Simulation summary

Formula  Symmetry  System  Theory  Result
In3NSb2  I-4m2  (100) surface, 4.2 Å film  DFT (r2SCAN)  computed electronic band gap 0.0 eV
BaIr intermetallic  R-3m, rhombohedral  -  DFT (r2SCAN)  atomic volume 37 Å³ per atom